| Compound | Space group | System | Method | Remark | Result |
|---|---|---|---|---|---|
| ordered MoSSe0.5Te0.5 | C2/m, monoclinic | isolated sheet, number of layers: 1 | HSE06+D3 | - | theoretical band gap Eg 2.02 eV |
| BaPd4B(001) slab | Pnma, orthorhombic | 6.0 Å thin film | DFT (PBEsol) | - | DOS within ~0.2 eV of EF 0.319 states/eV per atom |
| Ag2SnSTe2 | Cmc21, orthorhombic | - | r2SCAN meta-GGA | - | formation energy per atom -0.19 eV atom⁻¹ |
| CrFeSi | F-43m, cubic | - | HSE06 hybrid DFT | - | theoretical widest gap in the density of states around EF 0.768 eV; theoretical ε(lowest unoccupied) − ε(highest occupied) 0.768 eV |
| lanthanum antimonide(110) slab | P4/mmm, tetragonal | 8.8 Å thin film | DFT-LDA | doubtful: it includes the strain energy of another functional's geometry | surface energy γ 0.85 J m-2 |
| MoIr2Co | I4/mmm | (100) surface, 5.7 Å film | r2SCAN+rVV10 | - | theoretical band gap Eg 0.00 eV |
| HfZr2S3Se3 | R3, rhombohedral | - | HSE06+D3 | - | theoretical band gap Eg 1.35 eV |
| HfSn3S7Te | P3m1, trigonal | substitutional In on the Hf site, site fraction 1/4 | PET-MAD-S 1.6 (machine-learned potential) | doubtful: it includes the strain energy of another functional's geometry | ΔE_sub 4.53 eV |
| CaRuGa2(001) slab | Pnma, orthorhombic | 8.8 Å thin film | HSE06 hybrid DFT | - | work function 3.13 eV |
| BaPt2Au3 | P6/mmm, hexagonal | - | rMS-RPBEl | - | DOS within ~0.4 eV of EF 0.445 states/eV per atom |
| Ca3NiIn3Ge2(10-10) slab | P-62m, hexagonal | 6.3 Å thin film | PBEsol+DMFT | - | largest long-lived d-shell local moment in the paramagnetic state 0.089 μB; largest instantaneous d-shell magnetic moment 0.959 μB; mass enhancement m*/m 1.059 |
| HfPdNiAl(11-20) slab | P-6m2, hexagonal | 8.3 Å thin film | HISS | - | work function 4.40 eV |